Formula, Space group, Case, Functional, E_strain [meV atom⁻¹], Stress along the uniaxial loading direction (positive for tension) [GPa]
MgZn3O4, Pmm2, +1.6% uniaxial strain along [100], r2SCAN, 1.000, 1.727